r²SCAN predicts that Cd7SSe5Te (R3m) has a density of states within about 0.4 eV of the Fermi energy of 0.120 states/eV per atom.
rev-vdW-DF2 predicts that Hf3Ti2S5Se5 (Cm) (-3% (010) biaxial strain) has a density of states within about 0.4 eV of the Fermi energy of 0.243 states/eV per atom.
GGA-PBEsol predicts that Ta4CoNi (F222) has a density of states within about 0.4 eV of the Fermi energy of 0.898 states/eV per atom and a relative energy E_rel (reference: Cmme ordering) of -2.388 meV atom⁻¹.
GGA-PBEsol gives Fe6GaAl5 (Cmmm) (spin-restricted) a density of states within about 0.4 eV of the Fermi energy of 1.387 states/eV per atom and an energy difference E − E(FM start) of 29.30 meV per Fe atom.
r²SCAN gives V3MoC4 (P4/mmm) a density of states within about 0.4 eV of the Fermi energy of 0.552 states/eV per atom.
GGA-PBEsol gives Nb2MoIr3Co6 (Pmmm) (-2.4% (001) biaxial strain) a density of states within about 0.4 eV of the Fermi energy of 0.826 states/eV per atom, a largest single-site spin moment (m_max) of 0.000 Bohr magnetons, an E_strained − E_unstrained of 22.97 meV atom⁻¹ and a mean in-plane normal stress in the tension-positive convention of -12.65 GPa.
DFT-LDA predicts that Sc8In2AlGa (Imm2) has a density of states within about 0.4 eV of the Fermi energy of 1.185 states/eV per atom.
GGA-PBEsol gives Ta4Co7Ag (R-3m) (-3% strain along [1-100], no Poisson relaxation) a density of states within about 0.4 eV of the Fermi energy of 1.333 states/eV per atom, a largest single-site spin moment (m_max) of 0.000 Bohr magnetons, an E_strained − E_unstrained of 16.54 meV atom⁻¹ and an axial stress under uniaxial loading (tensile positive) of -14.40 GPa.
HSE gives Sc6SnGeS4 (C2/m) a density of states within about 0.4 eV of the Fermi energy of 0.403 states/eV per atom.
GGA-PBEsol predicts that Rh2O3(II)-type Fe2O3 (-2.25% (100) biaxial strain) has a density of states within about 0.4 eV of the Fermi energy of 0.761 states/eV per atom, a spin polarization near E_F of -77.38 % and a largest single-site spin moment (m_max) of 0.936 Bohr magnetons. In the lab, unstrained Fe2O3 (α, corundum, R-3c) shows an ordered moment of 5 μB (for Fe, approximate, neutron diffraction).
vdW-DF-cx predicts that SrCaPdNiAs4 (P1) (+1% [100] uniaxial strain) has a density of states within about 0.4 eV of the Fermi energy of 0.385 states/eV per atom.
HISS gives MoPt2Cd (P4/mmm) a density of states within about 0.4 eV of the Fermi energy of 0.405 states/eV per atom.
r²SCAN+rVV10 gives ZrMo3S2Te6 (P3m1) (on the lattice of TiMo3S2Te6) a density of states within about 0.4 eV of the Fermi energy of 0.359 states/eV per atom.
r²SCAN predicts that FeSn4 (P4/mcc) (remark: doubtful) has a density of states within about 0.4 eV of the Fermi energy of 0.466 states/eV per atom.
r²SCAN predicts that Sc4SbS2 (Cmcm) has a density of states within about 0.4 eV of the Fermi energy of 0.547 states/eV per atom.
r²SCAN predicts that Sc2IrNi2Pt (C2/c) (+2.25% shear strain between [001] and [010]) has a density of states within about 0.4 eV of the Fermi energy of 0.820 states/eV per atom, an E_strained − E_unstrained of 1.858 meV atom⁻¹ and a shearing stress of 1.735 GPa.